DFT results

Ni2CuAl (No. 139), (1 0 0) surface, 7.4 Å film / DFT-HSE06 (remark: doubtful: it includes the strain energy of another functional's geometry) / surface energy γ 2.06 J/m²